Relaxed structures from a DFT study of these cases:
- a Ge dangling bond (backed by three Ge) with N in place of the Ge near the interface of GeO2 on Ge(001)
- a Ge dangling bond (backed by three Ge) near the interface of GeO2 on Ge(001)

They can include metastable forms and reference structures, such as a clean host or a free molecule. Learned potentials proposed many of the starting structures, and made any amorphous part.

A periodic cell (Ge123H5NO63), relaxed in HSE06:
192
Lattice="11.3532 0 0 0 11.3532 0 0.4811 -0.3806 28.5721" pbc="T T T"
O 8.233 2.109 0.095
O 5.078 4.803 0.135
O 5.846 0.64 0.544
O 3.223 2.814 0.824
O 8.602 8.299 0.779
H 0.058 5.56 1.22
Ge 1.362 6.789 1.289
Ge 9.754 9.547 1.317
Ge 7.221 1.391 1.359
Ge 2.177 1.515 1.467
Ge 4.333 4.003 1.516
Ge 10.256 4.363 1.603
Ge 7.348 7.325 1.641
N 4.322 9.675 2.007
Ge 0.157 8.442 2.676
Ge 3.415 11.028 2.74
Ge 8.63 11.245 2.693
Ge 0.339 2.708 2.773
Ge 2.983 5.604 2.753
Ge 5.603 8.735 2.823
Ge 5.951 2.811 2.882
Ge 8.714 5.734 2.973
Ge 10.114 1.319 4.097
Ge 1.644 9.891 4.08
Ge 4.542 1.312 4.242
Ge 1.609 4.202 4.243
Ge 4.419 7.049 4.169
Ge 7.244 9.922 4.235
Ge 7.324 4.221 4.301
Ge 10.208 7.094 4.296
Ge 0.177 11.261 5.53
Ge 8.756 2.741 5.611
Ge 3.068 2.76 5.595
Ge 5.828 5.627 5.622
Ge 2.982 8.443 5.577
Ge 8.702 8.502 5.616
Ge 5.926 -0.028 5.718
Ge 0.229 5.62 5.679
Ge 1.594 1.34 6.965
Ge 10.142 4.178 7.042
Ge 7.277 7.054 7.005
Ge 4.437 9.855 7.008
Ge 10.128 9.895 7.042
Ge 7.344 1.374 7.101
Ge 4.454 4.181 7.054
Ge 1.637 7.038 7.079
Ge 3.008 -0.07 8.394
Ge 0.214 2.751 8.437
Ge 8.688 5.617 8.405
Ge 5.862 8.449 8.441
Ge 8.736 -0.058 8.503
Ge 5.887 2.78 8.469
Ge 3.046 5.604 8.483
Ge 0.181 8.447 8.452
Ge 4.422 1.339 9.83
Ge 1.624 9.865 9.838
Ge 10.167 1.355 9.899
Ge 1.615 4.164 9.884
Ge 7.298 4.22 9.855
Ge 4.477 7.025 9.887
Ge 10.096 7.016 9.853
Ge 7.274 9.861 9.882
Ge 8.733 2.819 11.249
Ge 0.229 -0.101 11.283
Ge 5.802 -0.085 11.264
Ge 3.045 2.742 11.3
Ge 5.873 5.585 11.301
Ge 11.518 5.591 11.265
Ge 8.686 8.424 11.296
Ge 3.046 8.467 11.263
Ge 7.226 1.419 12.562
Ge 1.611 7.03 12.627
Ge 1.655 1.28 12.72
Ge 4.447 4.176 12.735
Ge 10.13 4.188 12.739
Ge 7.258 7.003 12.726
Ge 10.153 9.835 12.682
Ge 4.409 9.866 12.763
Ge 8.643 -0.01 13.88
Ge 5.874 2.736 14.134
Ge 11.589 2.705 14.077
Ge 2.981 5.622 14.078
Ge 0.251 8.402 14.117
Ge 5.799 8.394 14.144
Ge 8.698 5.624 14.151
Ge 3.015 -0.097 14.272
Ge 7.331 9.886 15.306
Ge 10.078 1.271 15.366
Ge 1.642 4.134 15.486
Ge 10.202 6.978 15.55
Ge 4.545 1.279 15.646
Ge 7.28 4.18 15.553
Ge 4.289 7.038 15.611
Ge 1.573 9.79 15.717
Ge 9.186 8.958 16.55
Ge 10.903 10.781 16.709
Ge 8.957 2.896 16.788
Ge 6.037 -0.219 16.905
Ge 3.352 3.044 16.899
Ge 11.362 5.273 16.884
Ge 5.652 5.462 16.866
O 10.112 4.103 17.312
Ge 2.956 8.405 17.272
O 4.499 4.265 17.498
H 6.919 0.625 17.823
H 0.608 5.648 18.219
O 6.416 6.395 18.171
O 8.427 8.813 18.154
O 10.819 0.147 18.341
O 8.449 2.152 18.319
O 2.557 2.452 18.364
Ge 4.711 9.713 18.381
O 2.097 7.44 18.565
O 10.682 7.489 19.326
O 3.968 11.051 19.263
O 6.721 3.857 19.573
Ge 9.198 8.382 19.65
O 5.515 8.701 19.601
Ge 6.364 7.186 19.727
O 1.098 9.722 19.676
Ge 8.219 2.972 19.833
Ge 0.959 7.99 19.786
Ge 11.072 10.774 19.895
Ge 2.606 2.934 20.035
O 9.611 3.94 20.189
O 3.838 4.134 20.293
O 1.102 3.71 20.409
O 7.961 7.45 20.425
O 9.712 9.831 20.487
Ge 5.495 4.379 20.718
Ge 3.951 0.199 20.917
O 5.639 6.104 20.907
O 11.495 0.689 20.972
O 2.856 1.54 21.043
O 7.998 1.874 21.169
Ge 10.96 3.849 21.281
O 5.565 0.674 21.366
O 1.221 7.571 21.461
O 3.459 10.206 21.898
O 10.902 5.392 22.037
Ge 6.54 1.885 22.138
O 5.863 3.499 22.183
O 10.73 2.717 22.578
O 5.599 8.367 22.587
Ge 11.239 1.056 22.653
Ge 0.39 6.709 22.745
O 10.035 -0.016 23.249
Ge 4.358 9.467 23.186
O 10.396 7.507 23.574
O 1.282 0.91 23.69
O 3.407 2.764 23.663
O 7.634 6.396 23.674
O 6.913 1.493 23.777
Ge 6.055 7.154 23.782
O 1.651 6.238 23.863
O 4.617 6.123 24.006
H 3.939 3.445 24.084
O 3.178 8.593 24.131
O 4.981 10.783 24.14
Ge 9.178 6.676 24.549
Ge 2.105 2.133 24.623
Ge 3.121 6.904 24.554
O 7.888 10.336 24.599
Ge 6.506 0.051 24.669
Ge 9.474 -0.29 24.884
O 0.985 3.444 24.897
O 9.962 5.163 24.976
O 6.011 8.226 25.174
O 10.445 9.802 25.575
H 9.427 0.966 25.728
Ge 11.129 4.212 25.862
O 2.807 1.405 26.043
O 8.702 7.589 25.974
O 6.357 0.546 26.328
O 2.951 6.632 26.282
Ge 7.07 7.966 26.519
O 1.687 10.138 26.494
O 10.284 2.945 26.726
O 11.712 7.73 26.918
Ge 11.493 9.455 26.891
Ge 2.685 0.051 27.125
O 0.635 5.058 27.13
O 6.399 6.513 27.192
Ge 1.555 6.534 27.342
O 6.874 9.344 27.572
O 4.188 10.622 27.561
Ge 5.917 10.825 27.631
O 8.213 4.439 27.766
Ge 9.426 3.269 28.221
O 10.83 9.961 28.425
Ge 6.96 5.46 28.469
O 1.864 0.596 28.562

A periodic cell (Ge123H5NO63, charge -1, net moment 1 μB), relaxed in HSE06:
192
Lattice="11.3532 0 0 0 11.3532 0 0.4811 -0.3806 28.5721" pbc="T T T"
O 5.055 4.779 0.137
O 5.819 0.538 0.608
O 8.576 8.285 0.821
O 3.209 2.79 0.882
H 11.188 5.437 1.044
Ge 2.131 7.553 1.225
Ge 7.204 1.371 1.343
Ge 9.779 9.502 1.332
Ge 2.117 1.519 1.5
Ge 4.293 4.028 1.544
Ge 10.214 4.371 1.561
Ge 7.325 7.285 1.658
N 4.14 9.521 2.033
Ge 0.241 8.409 2.623
Ge 2.954 5.696 2.7
Ge 8.633 11.229 2.678
Ge 0.258 2.726 2.761
Ge 5.536 8.661 2.83
Ge 3.312 10.979 2.759
Ge 5.926 2.8 2.87
Ge 8.688 5.678 2.975
Ge 10.1 1.303 4.103
Ge 1.561 9.883 4.13
Ge 4.52 1.275 4.208
Ge 1.585 4.235 4.176
Ge 4.405 6.984 4.216
Ge 10.219 7.075 4.23
Ge 7.199 9.915 4.19
Ge 7.289 4.205 4.312
Ge 3.04 2.763 5.534
Ge 8.732 2.726 5.606
Ge 2.962 8.431 5.575
Ge 8.692 8.485 5.553
Ge 0.144 11.273 5.57
Ge 5.903 -0.044 5.707
Ge 0.209 5.612 5.657
Ge 5.824 5.604 5.661
Ge 1.585 1.36 6.958
Ge 4.419 4.154 7.044
Ge 10.127 4.171 7.027
Ge 7.285 7.054 6.993
Ge 4.417 9.843 7.002
Ge 10.087 9.875 7.03
Ge 7.322 1.36 7.092
Ge 1.611 7.026 7.07
Ge 2.995 -0.068 8.382
Ge 0.2 2.756 8.434
Ge 8.683 5.613 8.399
Ge 0.154 8.437 8.441
Ge 5.854 8.442 8.429
Ge 8.709 -0.073 8.498
Ge 5.862 2.764 8.462
Ge 3.02 5.59 8.474
Ge 4.405 1.33 9.832
Ge 7.28 4.214 9.839
Ge 1.603 9.862 9.82
Ge 10.15 1.347 9.884
Ge 1.594 4.163 9.889
Ge 4.462 7.015 9.87
Ge 10.083 7.007 9.856
Ge 7.253 9.853 9.884
Ge 8.717 2.815 11.237
Ge 3.03 8.463 11.248
Ge 0.214 -0.104 11.272
Ge 5.785 -0.091 11.267
Ge 3.028 2.739 11.3
Ge 5.858 5.579 11.29
Ge 11.504 5.589 11.272
Ge 8.671 8.418 11.295
Ge 7.214 1.417 12.558
Ge 1.6 7.031 12.627
Ge 1.637 1.276 12.716
Ge 4.434 4.175 12.73
Ge 10.113 4.182 12.737
Ge 7.242 6.995 12.722
Ge 10.141 9.833 12.677
Ge 4.391 9.858 12.758
Ge 8.635 -0.01 13.877
Ge 5.863 2.736 14.13
Ge 11.574 2.702 14.078
Ge 2.971 5.622 14.078
Ge 0.24 8.404 14.117
Ge 5.786 8.39 14.139
Ge 8.684 5.619 14.151
Ge 2.999 -0.101 14.268
Ge 7.323 9.883 15.297
Ge 10.064 1.27 15.372
Ge 1.631 4.133 15.485
Ge 10.188 6.978 15.548
Ge 4.532 1.279 15.637
Ge 7.268 4.176 15.555
Ge 4.279 7.039 15.611
Ge 1.56 9.792 15.72
Ge 9.177 8.962 16.551
Ge 10.893 10.785 16.72
Ge 8.943 2.893 16.798
Ge 6.03 -0.216 16.891
Ge 3.343 3.044 16.9
Ge 11.35 5.274 16.882
Ge 5.643 5.463 16.863
O 10.099 4.105 17.311
Ge 2.951 8.411 17.272
O 4.492 4.265 17.497
H 6.913 0.629 17.807
H 0.595 5.651 18.217
O 6.413 6.398 18.165
O 8.418 8.829 18.158
O 8.446 2.154 18.335
O 10.807 0.153 18.353
O 2.557 2.453 18.37
Ge 4.711 9.721 18.375
O 2.094 7.447 18.566
O 10.681 7.507 19.31
O 3.99 11.071 19.259
O 6.737 3.87 19.588
Ge 9.197 8.393 19.65
O 5.519 8.709 19.591
Ge 6.366 7.192 19.721
O 1.097 9.735 19.669
Ge 8.231 2.978 19.85
Ge 0.957 8.002 19.786
Ge 11.073 10.785 19.909
Ge 2.616 2.934 20.042
O 9.632 3.939 20.186
O 3.854 4.128 20.294
O 1.117 3.718 20.415
O 7.964 7.45 20.417
O 9.713 9.836 20.496
Ge 5.505 4.387 20.731
Ge 3.977 0.208 20.918
O 5.637 6.115 20.901
O 11.498 0.693 20.991
O 2.867 1.538 21.047
O 8.015 1.897 21.2
Ge 10.976 3.864 21.289
O 5.585 0.71 21.356
O 1.216 7.594 21.458
O 3.513 10.197 21.879
O 10.909 5.417 22.018
Ge 6.552 1.904 22.165
O 5.879 3.521 22.2
O 10.748 2.735 22.585
O 5.675 8.379 22.581
Ge 11.259 1.075 22.676
Ge 0.42 6.708 22.755
Ge 4.41 9.458 23.174
O 10.048 0.016 23.278
O 10.444 7.508 23.604
O 1.313 0.935 23.694
O 3.421 2.787 23.69
O 7.701 6.402 23.695
O 6.905 1.513 23.808
O 1.724 6.203 23.796
Ge 6.114 7.154 23.778
O 4.678 6.122 23.957
H 3.951 3.469 24.11
O 3.218 8.575 24.084
O 5.009 10.786 24.126
Ge 3.172 6.886 24.526
Ge 9.235 6.681 24.601
O 7.906 10.366 24.621
Ge 6.515 0.061 24.698
Ge 2.121 2.152 24.656
Ge 9.499 -0.278 24.917
O 0.986 3.439 24.941
O 10.041 5.192 25.048
O 6.046 8.223 25.169
O 10.448 9.786 25.573
H 9.467 0.972 25.772
Ge 11.204 4.252 25.971
O 8.72 7.592 26.012
O 2.842 1.404 26.055
O 3.025 6.629 26.235
O 6.339 0.535 26.36
Ge 7.075 7.945 26.536
O 1.669 10.171 26.475
O 10.325 2.978 26.79
O 11.789 7.708 26.846
Ge 11.507 9.416 26.882
Ge 2.675 0.054 27.142
O 0.786 5.085 27.181
O 6.394 6.491 27.187
Ge 1.69 6.593 27.413
O 6.854 9.321 27.583
O 4.169 10.6 27.571
O 8.177 4.4 27.747
Ge 5.898 10.8 27.654
Ge 9.378 3.225 28.255
O 10.825 9.903 28.415
Ge 6.944 5.427 28.467
O 1.845 0.6 28.568
O 8.595 1.676 28.562

A periodic cell (Ge123H5NO63, charge -2), relaxed in HSE06:
192
Lattice="11.3532 0 0 0 11.3532 0 0.4811 -0.3806 28.5721" pbc="T T T"
O 1.383 0.956 0.044
O 8.086 2.07 0.013
O 5.094 4.759 0.165
O 5.816 0.553 0.605
O 8.59 8.288 0.833
O 3.224 2.801 0.893
H 11.204 5.423 1.039
Ge 2.315 7.733 1.083
Ge 9.827 9.478 1.337
Ge 7.193 1.374 1.371
Ge 2.151 1.527 1.535
Ge 4.276 4.064 1.573
Ge 10.237 4.363 1.564
Ge 7.347 7.303 1.696
N 4.252 9.618 2.134
Ge 2.901 5.773 2.633
Ge 0.327 8.357 2.56
Ge 8.666 11.227 2.672
Ge 0.285 2.737 2.784
Ge 3.368 11.024 2.826
Ge 5.92 2.824 2.892
Ge 5.594 8.701 2.901
Ge 8.72 5.681 2.986
Ge 10.119 1.308 4.109
Ge 1.571 9.876 4.111
Ge 1.629 4.268 4.167
Ge 4.405 6.978 4.192
Ge 10.264 7.1 4.212
Ge 7.268 9.931 4.231
Ge 4.541 1.322 4.264
Ge 7.309 4.215 4.32
Ge 8.752 2.734 5.612
Ge 3.052 2.801 5.562
Ge 0.232 5.624 5.649
Ge 2.983 8.439 5.563
Ge 8.744 8.487 5.571
Ge 0.17 11.273 5.567
Ge 5.936 -0.029 5.723
Ge 5.836 5.621 5.656
Ge 1.6 1.371 6.961
Ge 10.15 4.186 7.026
Ge 7.304 7.065 6.992
Ge 4.435 9.85 6.998
Ge 10.121 9.886 7.046
Ge 7.346 1.375 7.11
Ge 4.442 4.18 7.062
Ge 1.632 7.038 7.068
Ge 3.012 -0.06 8.38
Ge 0.214 2.766 8.437
Ge 8.699 5.621 8.399
Ge 5.871 8.451 8.429
Ge 8.732 -0.063 8.509
Ge 5.881 2.779 8.472
Ge 3.038 5.611 8.485
Ge 0.183 8.446 8.452
Ge 4.419 1.338 9.833
Ge 7.299 4.227 9.847
Ge 1.627 9.873 9.83
Ge 10.169 1.359 9.894
Ge 1.61 4.175 9.89
Ge 4.479 7.032 9.88
Ge 10.1 7.016 9.857
Ge 7.268 9.862 9.886
Ge 8.733 2.826 11.245
Ge 0.231 -0.097 11.28
Ge 5.797 -0.083 11.27
Ge 3.04 2.746 11.3
Ge 5.872 5.589 11.297
Ge 11.516 5.598 11.277
Ge 8.685 8.425 11.296
Ge 3.047 8.474 11.261
Ge 7.226 1.424 12.558
Ge 1.611 7.041 12.634
Ge 1.651 1.285 12.722
Ge 4.445 4.181 12.731
Ge 10.127 4.192 12.744
Ge 7.256 7.005 12.726
Ge 10.152 9.839 12.68
Ge 4.403 9.869 12.768
Ge 8.642 -0.005 13.878
Ge 5.873 2.74 14.129
Ge 11.584 2.709 14.083
Ge 2.978 5.625 14.081
Ge 0.246 8.411 14.126
Ge 5.797 8.397 14.144
Ge 8.695 5.628 14.156
Ge 3.009 -0.091 14.276
Ge 7.329 9.89 15.303
Ge 10.072 1.274 15.372
Ge 1.639 4.138 15.493
Ge 4.545 1.285 15.641
Ge 7.274 4.182 15.552
Ge 4.286 7.043 15.611
Ge 10.196 6.984 15.561
Ge 1.564 9.803 15.726
Ge 9.18 8.968 16.557
Ge 10.894 10.793 16.728
Ge 8.944 2.895 16.792
Ge 6.031 -0.217 16.902
Ge 3.354 3.046 16.899
Ge 11.354 5.273 16.891
Ge 5.648 5.465 16.863
O 10.106 4.098 17.315
Ge 2.95 8.41 17.267
O 4.493 4.274 17.506
H 6.91 0.62 17.828
H 0.594 5.638 18.232
O 6.429 6.391 18.165
O 8.407 8.843 18.16
O 8.427 2.148 18.321
O 10.784 0.167 18.359
O 2.581 2.429 18.366
Ge 4.705 9.714 18.376
O 2.088 7.447 18.56
O 10.669 7.514 19.28
O 3.968 11.049 19.269
O 6.707 3.848 19.581
Ge 9.188 8.392 19.646
O 5.514 8.698 19.59
O 1.081 9.742 19.633
Ge 6.362 7.183 19.721
Ge 8.203 2.96 19.841
Ge 0.942 8.01 19.769
Ge 11.06 10.787 19.909
Ge 2.605 2.916 20.037
O 9.601 3.923 20.171
O 3.827 4.125 20.303
O 1.088 3.682 20.367
O 7.96 7.445 20.416
O 9.708 9.829 20.501
Ge 5.484 4.375 20.729
Ge 3.953 0.186 20.928
O 5.627 6.102 20.892
O 11.487 0.682 21.002
O 2.855 1.527 21.05
O 7.989 1.876 21.189
Ge 10.958 3.857 21.259
O 5.565 0.688 21.352
O 1.178 7.632 21.447
O 10.899 5.434 21.93
O 3.48 10.182 21.892
Ge 6.53 1.884 22.161
O 5.859 3.502 22.193
O 10.738 2.743 22.566
O 5.643 8.371 22.586
Ge 11.239 1.08 22.684
Ge 0.396 6.702 22.726
Ge 4.37 9.433 23.191
O 10 0.055 23.285
O 10.415 7.483 23.579
O 1.299 0.919 23.686
O 3.393 2.776 23.723
O 1.716 6.157 23.713
O 7.669 6.395 23.669
O 6.874 1.494 23.803
Ge 6.081 7.137 23.777
O 4.655 6.097 23.931
O 3.185 8.534 24.091
O 4.976 10.768 24.132
H 3.923 3.448 24.159
Ge 3.134 6.834 24.518
Ge 9.203 6.658 24.579
O 7.878 10.35 24.606
Ge 6.486 0.042 24.7
Ge 2.086 2.132 24.678
Ge 9.464 -0.28 24.924
O 0.917 3.392 24.922
O 9.975 5.139 24.973
O 6.016 8.194 25.177
O 10.444 9.796 25.543
H 9.404 0.958 25.793
Ge 11.121 4.212 25.94
O 8.699 7.58 25.985
O 2.799 1.395 26.084
O 2.954 6.501 26.195
O 6.323 0.531 26.355
Ge 7.061 7.935 26.538
O 1.656 10.169 26.479
O 11.78 7.677 26.704
O 10.242 2.936 26.759
Ge 11.5 9.372 26.847
Ge 2.659 0.036 27.171
O 0.655 5.058 27.153
O 6.394 6.493 27.22
Ge 1.621 6.54 27.424
O 6.859 9.33 27.564
O 4.167 10.587 27.563
Ge 5.894 10.802 27.663
O 8.207 4.439 27.781
Ge 9.375 3.222 28.269
O 10.83 9.853 28.387
Ge 6.957 5.441 28.51

A periodic cell (Ge123H5NO63, charge +1, net moment 1 μB), relaxed in HSE06:
192
Lattice="11.3532 0 0 0 11.3532 0 0.4811 -0.3806 28.5721" pbc="T T T"
O 5.002 4.751 0.096
O 5.821 0.472 0.603
O 8.519 8.265 0.824
O 3.167 2.743 0.917
H 11.129 5.435 1.046
Ge 7.21 1.352 1.27
Ge 9.732 9.485 1.309
Ge 1.995 1.506 1.433
Ge 2.318 7.743 1.427
Ge 4.272 3.992 1.511
Ge 10.143 4.372 1.544
Ge 7.277 7.197 1.578
N 3.687 9.103 1.947
Ge 0.2 8.423 2.645
Ge 3.07 10.832 2.64
Ge 0.166 2.709 2.734
Ge 2.97 5.673 2.726
Ge 5.364 8.458 2.706
Ge 8.568 11.193 2.653
Ge 5.895 2.734 2.821
Ge 8.619 5.641 2.97
Ge 4.448 1.141 4.064
Ge 10.034 1.263 4.084
Ge 1.523 4.208 4.125
Ge 7.035 9.858 4.055
Ge 10.167 7.036 4.196
Ge 1.458 9.845 4.203
Ge 7.223 4.15 4.289
Ge 4.36 6.91 4.291
Ge 2.986 2.684 5.442
Ge 8.586 8.454 5.471
Ge 8.677 2.688 5.593
Ge 0.152 5.574 5.637
Ge 2.905 8.393 5.605
Ge 5.813 11.243 5.647
Ge 11.418 11.271 5.596
Ge 5.802 5.541 5.692
Ge 1.542 1.341 6.94
Ge 7.247 1.302 7.033
Ge 4.353 4.076 6.999
Ge 10.076 4.133 7.006
Ge 7.252 7.022 6.981
Ge 4.364 9.808 7
Ge 9.987 9.833 6.983
Ge 1.545 6.976 7.063
Ge 2.944 -0.092 8.378
Ge 0.156 2.731 8.426
Ge 5.804 2.71 8.437
Ge 8.648 5.583 8.395
Ge 5.812 8.406 8.422
Ge 11.429 8.406 8.417
Ge 8.636 -0.112 8.476
Ge 2.968 5.529 8.453
Ge 4.357 1.295 9.828
Ge 7.227 4.173 9.805
Ge 4.413 6.97 9.84
Ge 1.541 9.831 9.79
Ge 10.094 1.311 9.85
Ge 1.547 4.128 9.884
Ge 10.038 6.978 9.852
Ge 7.203 9.819 9.877
Ge 8.669 2.784 11.224
Ge 2.981 8.429 11.227
Ge 5.744 -0.118 11.272
Ge 11.516 -0.131 11.26
Ge 2.984 2.71 11.306
Ge 5.815 5.545 11.277
Ge 11.467 5.566 11.275
Ge 8.629 8.391 11.3
Ge 7.177 1.387 12.555
Ge 1.566 7.006 12.62
Ge 1.592 1.241 12.706
Ge 4.399 4.149 12.723
Ge 10.071 4.153 12.72
Ge 7.199 6.964 12.71
Ge 4.347 9.828 12.741
Ge 10.109 9.805 12.669
Ge 8.608 -0.033 13.884
Ge 5.83 2.716 14.138
Ge 11.537 2.682 14.08
Ge 2.944 5.605 14.086
Ge 5.749 8.364 14.138
Ge 11.567 8.384 14.119
Ge 8.649 5.592 14.152
Ge 2.961 -0.127 14.268
Ge 7.291 9.857 15.291
Ge 10.035 1.251 15.376
Ge 1.597 4.116 15.478
Ge 10.154 6.964 15.537
Ge 4.494 1.259 15.633
Ge 7.237 4.156 15.557
Ge 4.245 7.03 15.616
Ge 1.534 9.769 15.722
Ge 9.151 8.949 16.56
Ge 10.873 10.773 16.733
Ge 8.917 2.877 16.816
Ge 6.014 -0.221 16.88
Ge 3.307 3.032 16.915
Ge 11.323 5.269 16.884
Ge 5.623 5.459 16.876
O 10.066 4.106 17.292
Ge 2.937 8.412 17.298
O 4.475 4.247 17.477
H 6.91 0.641 17.768
H 0.572 5.655 18.214
O 6.377 6.416 18.162
O 8.418 8.81 18.169
O 10.821 0.139 18.36
O 8.456 2.155 18.363
O 2.51 2.48 18.386
Ge 4.712 9.731 18.386
O 2.085 7.444 18.578
O 4.026 -0.237 19.237
O 10.69 7.507 19.338
O 6.794 3.916 19.603
O 5.527 8.726 19.595
Ge 6.366 7.204 19.728
Ge 9.204 8.394 19.667
O 1.108 9.734 19.701
Ge 0.964 8.002 19.818
Ge 8.276 3.008 19.874
Ge 11.085 10.79 19.929
Ge 2.631 2.952 20.064
O 9.695 3.953 20.19
O 3.907 4.111 20.263
O 7.966 7.447 20.421
O 1.167 3.773 20.486
O 9.714 9.846 20.5
Ge 5.54 4.402 20.738
Ge 4.02 0.243 20.903
O 5.635 6.132 20.907
O 11.512 0.713 20.995
O 2.878 1.541 21.048
O 8.062 1.935 21.228
O 5.622 0.763 21.339
Ge 11.007 3.889 21.333
O 1.25 7.575 21.479
O 3.589 10.2 21.832
O 10.925 5.42 22.111
Ge 6.59 1.938 22.176
O 5.917 3.554 22.215
O 10.772 2.748 22.619
O 5.762 8.384 22.557
Ge 11.295 1.093 22.686
Ge 0.462 6.723 22.802
Ge 4.491 9.472 23.125
O 10.123 -0.013 23.289
O 3.466 2.83 23.634
O 1.337 1 23.726
O 7.778 6.406 23.746
O 10.496 7.543 23.651
O 6.95 1.539 23.817
Ge 6.188 7.163 23.763
O 1.768 6.252 23.866
H 3.986 3.546 24.011
O 4.738 6.144 23.951
O 3.282 8.612 24.031
O 5.07 10.8 24.089
Ge 3.249 6.942 24.512
Ge 2.19 2.22 24.642
O 7.955 10.388 24.643
Ge 6.562 0.078 24.684
Ge 9.305 6.713 24.662
Ge 9.558 -0.28 24.922
O 1.136 3.549 25.029
O 6.094 8.25 25.142
O 10.192 5.299 25.204
O 10.451 9.754 25.612
H 9.563 0.973 25.774
O 2.949 1.426 26.004
Ge 11.389 4.369 26.088
O 8.741 7.595 26.079
O 3.165 6.799 26.25
O 6.342 0.523 26.355
O 1.673 10.212 26.438
Ge 7.076 7.934 26.528
O 10.494 3.071 26.867
Ge 11.53 9.463 26.917
O 0.52 7.766 27.039
Ge 2.69 0.097 27.081
O 6.365 6.464 27.13
O 1.03 5.192 27.296
Ge 1.892 6.744 27.46
O 8.122 4.314 27.649
O 6.791 9.273 27.612
O 4.144 10.627 27.62
Ge 5.883 10.782 27.623
Ge 9.373 3.221 28.21
Ge 6.912 5.361 28.366
O 10.804 9.942 28.441
O 1.785 0.662 28.464
O 8.621 1.646 28.499
